Simulation summary

* [MoOF(OH)3]⁻(aq), distorted square pyramidal, doublet: ωB97M-V/SMD//B3LYP-D4 with no outer waters HOMO energy -8.521 eV, LUMO energy (may be a diffuse state) 0.604 eV, continuum solvation energy -264.5 kJ/mol, dipole moment (about the center of mass) 2.69 D
* free-standing (100) slab of polar orthorhombic (Pca21) Hf0.5Zr0.5O2 with 6 cation layers, polar axis along c, alternating Hf and Zr planes, 1 NH3 adsorbed per 26 Å² surface cell on each side: one-shot HSE06 on r²SCAN+rVV10 orbitals and geometries (remark: this method missed its lab check; sensitive to the arrangement of H; the k-mesh can miss a band edge) ionisation energy (from the bulk band edge, polarization's positive face) 7.33 eV, ionisation energy (from the bulk band edge, polarization's negative face) 7.57 eV